Calculated properties

a mean-field microkinetic model on optB88-vdW//rev-vdW-DF2 (worse than guessing on published processes) predicts that the Ru(butadiene)(ethylbenzene)/N₂H₄ thermal ALD process for Ru on Ru(0001) (doses: 10 Pa for 2 s then 100 Pa for 10 s, with 5 s purges, PhEt: ethylbenzene) (remark: this model missed its lab check; the precursor already loosens a ligand as it lands; the model has no sink for the precursor's carbon, so any that stays limits growth; no growth of Ru, with solid C favoured; that may be false, as this functional puts deposition too far uphill) has a net areal density of Ru atoms added per cycle at 100 °C of 0.00 atoms/nm² and a net areal density of Ru atoms added per cycle at 200 °C of 0.00 atoms/nm².